Computed values

Within PBEsol, Y₂Fe₃CoB₄ [C222, no. 21] is found to have a formation energy from the elements of -0.53 eV atom⁻¹.
Within PET-MAD-S 1.6 (machine-learned potential), Nb5Te4 [I4/m] is found to have a formation energy from the elements of -0.45 eV atom⁻¹.
Within LDA, BiSbS₃ [R3m, no. 160] is found to have a formation energy from the elements of -0.39 eV atom⁻¹.
Hg₂ZnS₃ [Imm2, no. 44] was studied in PBE, where its formation energy from the elements equals -0.36 eV atom⁻¹.
AuCuSn₂ [R3, no. 146] was studied in LDA (remark: doubtful: it includes the strain energy of another functional's geometry), where its formation energy from the elements equals -0.12 eV atom⁻¹.
WCrGe₂Si₂ [Amm2, no. 38] was studied in MACE-MPA-0 (machine-learned potential), where its formation energy from the elements equals -0.09 eV atom⁻¹.
Within WC, PtNiGeSi [Pmm2, no. 25] (remark: doubtful: it includes the strain energy of another functional's geometry) is found to have a formation energy from the elements of -0.38 eV atom⁻¹.
B19′ NiTi was studied in PBEsol, where its formation energy from the elements equals -0.41 eV atom⁻¹. In experiments on NiTi (phase not stated), the formation enthalpy is -67.8 kJ/mol.
An isolated sheet of Hf₂ZrS₆ [C2/m, no. 12] (1 monolayer) was studied in LDA (remark: doubtful: it includes the strain energy of another functional's geometry), where its formation energy from the elements equals -1.72 eV atom⁻¹.
Lu₂GaAlO₆ [C2/m, no. 12] was studied in SevenNet-0 (machine-learned potential), where its formation energy from the elements equals -2.97 eV atom⁻¹.
Within r2SCAN, an isolated sheet of ordered InTe₀.₅Se₀.₅ [R3m, no. 160] (1 monolayer) (remark: doubtful: it includes the strain energy of another functional's geometry) is found to have a formation energy from the elements of -0.55 eV atom⁻¹.
Within r2SCAN, Al3In3WO12 [R3] (remark: doubtful: it includes the strain energy of another functional's geometry) is found to have a formation energy from the elements of -2.43 eV atom⁻¹.
Within PBE, antifluorite Rb₂S [Fm-3m, no. 225] is found to have a formation energy from the elements of -1.02 eV atom⁻¹. Measurements on Rb2S (Fm-3m) find a formation enthalpy of -88 kcal/mol.
Zr₃WTiC₅ [R3m, no. 160] was studied in r2SCAN, where its formation energy from the elements equals -0.82 eV atom⁻¹.
Within LDA, TiVP₂S₆ [C2, no. 5] (remark: doubtful: it includes the strain energy of another functional's geometry) is found to have a formation energy from the elements of -0.81 eV atom⁻¹.
Zn₃CdTeSe₃ [R3m, no. 160] was studied in PBEsol, where its formation energy from the elements equals -0.56 eV atom⁻¹.
Within r2SCAN, Na₄AgCl₃Br₂ [Immm, no. 71] (remark: doubtful: it includes the strain energy of another functional's geometry) is found to have a formation energy from the elements of -1.72 eV atom⁻¹.
FeB₂ [Pnma, no. 62] was studied in PBEsol, where its formation energy from the elements equals -0.37 eV atom⁻¹.
Within PBEsol, hexagonal tungsten bronze-type AlF₃ is found to have a formation energy from the elements of -3.52 eV atom⁻¹. As measured, AlF3 (hexagonal, R-3c) has a formation enthalpy of -1510.4 kJ/mol (298 K).
Hg₂Al₃InTe₈ [C2, no. 5] was studied in PBE+D3(BJ) (remark: doubtful: it includes the strain energy of another functional's geometry), where its formation energy from the elements equals -0.29 eV atom⁻¹.
LuInTa₂O₈ [P2, no. 3] was studied in r2SCAN, where its formation energy from the elements equals -3.07 eV atom⁻¹.
ZrTiGe₂Si₂ [C2, no. 5] was studied in r2SCAN (remark: doubtful: it includes the strain energy of another functional's geometry), where its formation energy from the elements equals -0.45 eV atom⁻¹.
Ge₂Bi₂Se₂Te₃ [Cm, no. 8] was studied in LDA (remark: doubtful: it includes the strain energy of another functional's geometry), where its formation energy from the elements equals -0.14 eV atom⁻¹.
Within r2SCAN+rVV10, TaNbW₂S₈ [Pmm2, no. 25] (remark: doubtful: it includes the strain energy of another functional's geometry) is found to have a formation energy from the elements of -1.09 eV atom⁻¹.